First-principles data

SiO2(101) (α-cristobalite, 4.9 single silanols/nm²), band of the skeletal bend at CH bonded to two C and Ru (mixed with the antisymmetric Ru-C stretch of CH bonded to two C and Ru; the lower in wavenumber of 2 such; 2 modes per cell) at the reacting site before the step O-Ru(C5H5)* + H2O + H2O → O-Ru(OH)* + CpH + H2O (earlier: RuCp2 binds at O-H and loses Cp as CpH), 1.6 nm² cell
functional: rev-vdW-DF2
remark: such values missed their lab check in r2SCAN+rVV10
harmonic wavenumber (intensity-weighted mean): 561 cm-1